When grain boundary diffusion of Pt along the Σ5 (310)[001] symmetric tilt grain boundary in fcc Cu is calculated with RPBE (remark: the same calculation in r2SCAN missed its lab check), the segregation energy referenced to the solute's lowest-energy site in bulk Cu (negative values favor segregation) is -0.20 eV.